First-principles data

r²SCAN+rVV10 predicts that SnMo3SiN5 [P-3] has a formation energy of -0.7 eV per atom.
r²SCAN gives SnTi3 (321) [Pm-3n, no. 223] a surface energy per unit area of 1.8 J/m^2.
r²SCAN predicts that AgZn2P2O8 [P21/c, no. 14] has a formation energy of -1.9 eV per atom.
HSE06 predicts that SrSmCrRuO6 [P21] (remark: 4f levels left out) has a computed bandgap of 1.2 eV.
HSE06 gives Li4SeO5 [I4/m, no. 87] a computed smallest valence-to-conduction band separation at the same k-point of 4.18 eV.
r²SCAN+rVV10 predicts that Se2Br [C2/m, no. 12] has a computed smallest valence-to-conduction band separation at the same k-point of 1.10 eV.
r²SCAN+rVV10 predicts that Mn2VTe5 [P-1] has a crystal density of 6.43 g cm⁻³, an energy relative to competing phases of 19 meV atom⁻¹, a crystal binding energy relative to isolated atoms of 3.53 eV per atom and a density of states at the Fermi energy of 0.34 per eV per atom.
r²SCAN gives PtNiFe6 [Fm-3m, no. 225] a computed bandgap of 0.0 eV.